Calculated properties

| Compound | Case | Method | Remark | ¹⁷O NMR quadrupolar coupling parameter C_Q [MHz] | Quadrupole asymmetry parameter η |
|---|---|---|---|---|---|
| low-density amorphous InGaZnO₄ (5.53 g/cm³) | O atom (bonded to 2 Ga and 1 Zn; 3.20 Å from the defect) at an O vacancy holding one H (charge +1; as H on metal; the missing O was bonded to 1 In, 1 Ga and 2 Zn; nearest metals Ga at 1.9 Å, Zn at 2.0 Å, In at 2.3 Å, Zn at 2.6 Å and Ga at 3.5 Å) | DFT (r2SCAN) | such values missed their lab check; a learned potential made the glass | 4.94 | 0.62 |